- bixbyite diindium trioxide, substitutional Si on the O site, charge +4, Si relaxed off the site, like an interstitial beside a vacancy, no free-carrier scattering, 1e20 defects/cm³: r2SCAN + T-matrix and Boltzmann transport (remark: this method missed its lab check on dopants that give free carriers; the defect's scattering is probably a little low) phonon thermal conductivity kph at 300 K for a Casimir length of 20 nm 2.59 W/(m K), phonon thermal conductivity kph at 300 K for a Casimir length of 100 nm 3.35 W/(m K), phonon thermal conductivity kph at 300 K for a Casimir length of 1000 nm 4.72 W/(m K)
- B/W2N(001) (single adatom, clean surface, tetragonal β-Mo2N structure type): rev-vdW-DF2 (remark: not checked against measurements; the adatom is metastable, as it's lower once it enters or rearranges the surface; the surface is metastable, as it has a lower form) E_ads (vs. isolated atom, negative = bound) -6.987 eV